Compound, Symmetry, Theory, Result
VCl3, R-3c, DFT (LDA), density of electronic states g(E) within roughly 0.4 eV on either side of the Fermi level 0.565 states/eV per atom; spin polarization around the Fermi energy 99.67 %; largest on-site spin moment 2.141 μB
BiCl6KMg, P312, DFT-r2SCAN, calculated E_g^dir 4.477 eV